Computed values

At the r2SCAN meta-GGA level, a sheet of AlInTeSe shows a mixing enthalpy ΔH_mix with respect to In₂TeSe and Al₂TeSe in the same 2D structure of -7.848 meV/atom.

At the PET-MAD-S 1.6 (machine-learned potential) level, a freestanding sheet of Al₂In₄Te₃Se₃ shows a mixing enthalpy ΔH_mix with respect to In₂TeSe and Al₂TeSe in the same 2D structure of 5.777 meV/atom.